Calculated properties

Compound; Space group; Case; Theory; Remark; Mean atomic volume [A^3/atom]
monoclinic Hg3 S2 Se2 Te2 Zn3; #8; -; r²SCAN; -; 27
tetragonal Al1 In2 Sc3; #123; -; rMS-RPBEl; -; 22
trigonal Al1 Cu2 Si2; #164; -; HISS; -; 15
Ta2Ru2CN3; Pmm2; -; GGA-PBEsol; -; 10
Al3N2Sb; I-4m2; -; HISS; -; 15
tetragonal Cs1 Mg4 Sb3; #123; at 2 GPa; BLYP; -; 32
GaB2Sb3; P3m1; -; PET-OMAD-S (machine-learned potential); -; 21
Be2SSe; P-4m2; +0.8% uniaxial strain along [110]; r²SCAN; -; 16
monoclinic Na2 Se4 Sn1 Zr1; #10; -; r²SCAN; -; 25
trigonal S4 Se6 Sn3 Ti2; #156; -; rev-vdW-DF2; -; 24
Cs2Na2Mg4As3P; I4mm; at 2 GPa; r²SCAN; -; 27
V2Ag3Zn; P4/mmm; -; r2SCAN+rVV10; "not the ground state; doubtful"; 15